DFT results

- LaAuSe2 (space group C2/m): DFT (PBEsol) V/N 29 A^3/atom
- Mo2PtNi (space group P4/mmm): PET-OMat-S (machine-learned potential) (remark: without LO-TO splitting) ω_max(Γ) 207 cm⁻¹
- ordered Sc0.5Ga0.5N (space group R-3m), under uniaxial strain of +0.8% in the [11-20] direction: SCAN+rVV10 V/N 10 A^3/atom
- TaPd3 (space group Fmmm): DFT (r2SCAN) a 5.506 Å, lattice constant b 5.511 Å, unit-cell parameter c 8.005 Å, density 13.68 g/cm^3, mean distance to the closest neighbouring atom 2.753 Å, mean Ta–neighbor distance (12 nearest neighbors) 2.780 Å
- Rh3Ag (space group Cmmm): DFT (r2SCAN) V/N 14 A^3/atom
- Cd3SnS3Te (space group R3m), on the lattice of Cd3ZnS3Te: DFT (PBEsol) (remark: without LO-TO splitting) ω_max(Γ) 280 cm⁻¹
- HfNb2WO10 (space group P4mm): hybrid DFT (HSE06) heat of formation -2.7 eV atom⁻¹
- Ti2NbMoSi4 (space group Pmm2): hybrid DFT (HSE06) calculated band-gap energy 0.0 eV
- LuPd2Ge2 (space group I4/mmm): PBEsol+SOC N(E) within ~0.2 eV of EF 0.515 states/eV per atom
- CaZnO2 (space group P-4m2): r2SCAN+rVV10 hole effective mass (harmonic mean over directions) 3.195 m0
- ordered Cs0.5Na0.5Br (space group R-3m), under 3 GPa: DFT (r2SCAN) minimum optical phonon frequency ω_min at the Γ point (imaginary modes negative) 76.05 cm⁻¹, orientationally averaged electronic relative permittivity εr,∞ 2.870, directionally averaged long-wavelength refractive index 1.694, optical anisotropy Δn (ne − no) 0.042
- Li5CdCu4 (space group Cmmm): hybrid DFT (HSE06) N(E) within ~0.2 eV of EF 0.248 states/eV per atom
- CrW3Si8 (space group C222): DFT (r2SCAN) heat of formation -0.2 eV atom⁻¹
- La2LiCuSi2 (space group P-6m2): MACE-MPA-0 (machine-learned potential) minimum optical phonon frequency ω_min at the Γ point (imaginary modes negative) 64.74 cm⁻¹
- Bi4P2Se3S (space group Cm): PET-OMAD-S (machine-learned potential) heat of formation -0.2 eV atom⁻¹
- Ba3Fe2S6 (space group I4/mmm): optPBE-vdW (remark: not the ground state) heat of formation -1.5 eV atom⁻¹
- Pd2AuIn4 (space group C2/m), applied [010]–[001] shear of +3%: DFT (PBEsol) (remark: doubtful: the k-mesh, or the interpolation on it, may be too coarse) minimum optical phonon frequency ω_min at the Γ point (imaginary modes negative) 63.80 cm⁻¹
- CaMgAg4Se8 (space group I-4): hybrid DFT (HSE06) V/N 24 A^3/atom
- MgBeGe2As4 (space group I-4), cell parameters taken from MgBeSi2As4: hybrid DFT (HSE06) calculated band-gap energy 1.4 eV
- Mg3Nb2 (space group R-3m): hybrid DFT (HSE06) N(E) within ~0.2 eV of EF 0.568 states/eV per atom
- B3NP2 (space group Imm2): PBEsol on HSE06 bands+SOC (remark: doubtful) directionally averaged hole mobility at 300 K 722.1 cm² V⁻¹ s⁻¹, average hole mobility perpendicular to the stress at 300 K 982.8 cm² V⁻¹ s⁻¹
- SiSeS (space group P2/m): HSE06+D3 maximum zone-centre phonon frequency ω_max of the modelled cell 544.2 cm⁻¹, ΔE_mix vs. P-3m1 SiS2 and P-3m1 SiSe2 16.12 meV/atom
- MgVO3 (space group Cmcm), +1.6% equibiaxial strain in (100): hybrid DFT (HSE06) minimum optical phonon frequency ω_min at the Γ point (imaginary modes negative) 111.8 cm⁻¹
- Sn2TiS3Se3 (space group P3m1), under 2 GPa: r2SCAN+rVV10 V/N 22 A^3/atom